First-principles data

At the DFT-HSE06 level, ordered BaHg0.5Cd0.5Pb (P3m1) shows a computed fundamental gap including spin–orbit effects of 0.00 eV.